DFT results

Task: estimate the r2SCAN+rVV10 result for Zn2InSbO6 in #146.
Answer: bulk modulus B 189 GPa

Q: What does r2SCAN+rVV10 give for CuInSeS in #24?
A: The bulk modulus B is 71 GPa.

Q: What does r2SCAN+rVV10 give for CuP10 in #2?
A: The bulk modulus B is 29 GPa.

Task: estimate the r2SCAN+rVV10 result for LiAcN in P4/nmm.
Answer: bulk modulus B 50 GPa

Q: What does r2SCAN meta-GGA give for Zr4NiIr in I422?
A: The bulk modulus B is 133 GPa.

Task: estimate the r2SCAN+U result for Co2As2O5 in P-1.
Answer: bulk modulus B 47 GPa

Task: estimate the r2SCAN meta-GGA result for Zr3Ru3SiP2 in #189.
Answer: bulk modulus B 218 GPa

Task: estimate the r2SCAN meta-GGA result for orthorhombic CoP.
Answer: bulk modulus B 200 GPa